Compound  System  Method  Remark  Infrared intensity (per cell, summed over both in-plane directions) [km/mol]
α-cristobalite SiO₂(101) surface with 4.9 single silanol groups per nm²  band of the Si-O stretch of OH bonded to Si (mixed with the motion of the slab's own bonds; bend of OH bonded to Si; the higher in wavenumber of 2 such; one mode per cell) at the reacting site after the step O-H* + SiPh(OMe)3 → O-SiPh(OMe)2* + MeOH, cell covering 1.6 square nanometres  DFT-PBEsol  not checked against measurements; the product may have lower forms; rough, from few k-points  42
β-Si₃N₄(0001) with NH₂ and NH coverages of 6.0 and 6.0 nm⁻²  band of the antisymmetric N-H stretch of weakly hydrogen-bonded NH2 bonded to Si (one mode per cell) at the reacting site after the step N-H* + HfCp(NMe2)3 → N-Hf(C5H5)(NMe2)2* + HNMe2, cell covering 1.5 square nanometres  DFT-PBEsol  not checked against measurements; the product may have lower forms; rough, from few k-points  130